crystal & space group & method & remark & result \\
\hline
Nb4VN5 & I4/mmm & HSE06 & - & net moment 0.2 μB/atom \\
AlGaAsSb & No. 156 & PBE+D3(BJ) & without LO-TO splitting & top optical phonon 329 cm-1 \\